{"compound": "amorphous oxide of In and Zn in the atomic ratio 1:3", "system": "O atom (bonded to 4 Zn; 3.78 Å from the defect) at an O vacancy holding one H (charge -1; as H on metal; the missing O was bonded to 1 In and 3 Zn; nearest metals In at 1.4 Å, Zn at 1.8 Å, Zn at 2.1 Å, Zn at 2.7 Å and Zn at 3.3 Å)", "method": "LAK on r²SCAN geometries", "remark": "such values missed their lab check; a learned potential made the glass; it may ionize in a larger cell; metals trap two of the electrons, and in HSE06 such forms are almost never as stable as charge +1", "C_Q(¹⁷O) [MHz]": 3.16}
{"compound": "amorphous In-Ga oxide (In:Ga = 1:5)", "system": "O atom (bonded to 3 Ga; 2.73 Å from the defect) at interstitial H (charge +1; as a hydroxyl; nearest metals Ga at 2.3 Å, Ga at 2.6 Å, Ga at 2.6 Å, Ga at 2.7 Å and Ga at 2.9 Å)", "method": "r²SCAN", "remark": "such values missed their lab check; a learned potential made the glass", "C_Q(¹⁷O) [MHz]": 5.68, "η (EFG)": 0.28}